Na₈Cu₅O₁₀ (Cm), V_{Na}⁰ (site 4 of 5), 46 atoms/cell / HISS / M_tot per cell: 5 μ_B / maximum atom-resolved spin moment: 0.736 μ_B
Ra₂ZrO₄ (I4/mmm), V_{Ra}⁰, 35 atoms/cell / r2SCAN+D3(BJ) / M_tot per cell: 2 μ_B / maximum atom-resolved spin moment: 0.227 μ_B
HfZr₄CN₄ (I4mm) / HSE (remark: doubtful) / density of states N(E) averaged over approximately EF ± 0.4 eV: 0.232 states/eV per atom
Ba₆IrPt₂ (R3̄), Co_{Ir}, 1 in every 4 substituted / HSE / energy of substitution: 2.43 eV
Al₇As₆Sb (R3m), V_{Al}⁰ (site 2 of 7), pure-element reservoirs, 42-atom supercell / GGA-PBEsol / defect formation enthalpy ΔHf: 2.48 eV
KZrTe₂, (112̄0)-oriented slab, about 8 Å thick, orientation given in the ordered crystal's axes, with cesium in place of the outermost potassium / GGA-PBEsol / density of states N(E) averaged over approximately EF ± 0.2 eV: 0.578 states/eV per atom
Mg4SiGeO8 (F-43m) / HSE / calculated bandgap: 5.98 eV
BaCaMgAu₂ (I4̄m2), Ag_{Mg}, 1 in every 5 substituted / GGA-PBEsol / density of states N(E) averaged over approximately EF ± 0.4 eV: 0.593 states/eV per atom